With r2SCANh, we obtain for rutile titanium dioxide a computed smallest direct gap of 3.074 eV. Experimentally, it has a smallest direct gap of 3.2 eV (rutile).